Computed values

α-quartz silica, Cu_i, lowest formation energy configuration for each q by HSE06 (remark: the supercell may bias an open shell's anisotropy; not checked against measurements) → lowest eigenvalue of the elastic dipole tensor in charge state +2, with the Fermi level at the VBM (positive for lattice expansion) -2.6 eV, intermediate principal component of the defect elastic dipole in charge state +2, Fermi energy at the valence-band maximum, positive for a defect that expands the host -1.5 eV, highest principal component of the elastic dipole tensor, P_max (charge state +2, Fermi level at the valence band maximum, positive for expansion of the host) 3.3 eV
wurtzite AlN (space group P63mc), Ni on Al's site, in its lowest form at each charge by DD-r2SCAN (remark: not checked against measurements) → algebraically smallest eigenvalue of Pij, the elastic dipole tensor, in the 0 charge state (positive if the crystal expands) 1.7 eV, median of the three elastic dipole tensor eigenvalues for the defect with charge 0 (positive when the crystal tends to expand) 1.7 eV, P1 in the 0 charge state (elastic dipole principal values ordered P1 ≥ P2 ≥ P3, positive for dilatation of the crystal) 2.1 eV
beta-Ga2O3 (space group C2/m), Li on Ga's site, in its lowest form at each charge by DD-r2SCAN (remark: the supercell may bias an open shell's anisotropy; not checked against measurements) → lowest eigenvalue of the elastic dipole tensor in charge state -1, with the Fermi level at the VBM (positive for lattice expansion) 1.3 eV, intermediate principal component of the defect elastic dipole in charge state -1, Fermi energy at the valence-band maximum, positive for a defect that expands the host 1.7 eV, highest principal component of the elastic dipole tensor, P_max (charge state -1, Fermi level at the valence band maximum, positive for expansion of the host) 2.3 eV
4H-silicon carbide (space group P63mc), Bi_Si-V_Si associate, ground-state configuration along the migration path by r2SCAN (remark: a rival form or path lies close; the supercell may bias an open shell's anisotropy; not checked against measurements) → lowest eigenvalue of the elastic dipole tensor in charge state +1, with the Fermi level at the VBM (positive for lattice expansion) -12.8 eV, intermediate principal component of the defect elastic dipole in charge state +1, Fermi energy at the valence-band maximum, positive for a defect that expands the host 5.6 eV, highest principal component of the elastic dipole tensor, P_max (charge state +1, Fermi level at the valence band maximum, positive for expansion of the host) 15.9 eV